Simulation summary

r²SCAN+rVV10 predicts that C11H18N8O3 [#31] has an average volume of carbon atoms by Bader partitioning of 6.4 Å3, an average volume of hydrogen atoms by Bader partitioning of 5.0 Å3, an average volume of oxygen atoms by Bader partitioning of 18.3 Å3 and an average volume of nitrogen atoms by Bader partitioning of 15.5 Å3.
r2SCAN predicts that AlCu2La [#194] has an average volume of lanthanum atoms by Bader partitioning of 24.6 Å3, an average volume of copper atoms by Bader partitioning of 20.5 Å3 and an average volume of aluminum atoms by Bader partitioning of 13.8 Å3.
r2SCAN gives Li4AgCl6 [Cc] an average volume of lithium atoms by Bader partitioning of 3.7 Å3, an average volume of silver atoms by Bader partitioning of 17.0 Å3 and an average volume of chlorine atoms by Bader partitioning of 33.5 Å3.
r2SCAN predicts that Ir9Rh2Ni [#123] has an average volume of nickel atoms by Bader partitioning of 9.5 Å3, an average volume of rhodium atoms by Bader partitioning of 12.6 Å3 and an average volume of iridium atoms by Bader partitioning of 14.7 Å3.
r2SCAN gives Ni7Sc3B2 [#166] an average volume of scandium atoms by Bader partitioning of 10.7 Å3, an average volume of nickel atoms by Bader partitioning of 13.6 Å3 and an average volume of boron atoms by Bader partitioning of 7.8 Å3.
r2SCAN gives Zn2CoZr [#59] an average volume of zirconium atoms by Bader partitioning of 14.7 Å3, an average volume of cobalt atoms by Bader partitioning of 16.5 Å3 and an average volume of zinc atoms by Bader partitioning of 14.9 Å3.
r2SCAN gives W3Ti [#71] an average volume of titanium atoms by Bader partitioning of 9.6 Å3 and an average volume of tungsten atoms by Bader partitioning of 17.9 Å3.
r2SCAN gives Al2AmS4 [Cccm] an average volume of aluminum atoms by Bader partitioning of 5.1 Å3, an average volume of americium atoms by Bader partitioning of 23.8 Å3 and an average volume of sulfur atoms by Bader partitioning of 31.2 Å3.